DFT results

According to r²SCAN+D4, orthorhombic GeS (space group Pnma) has a vacuum level difference across the freestanding monolayer of 0.00 eV.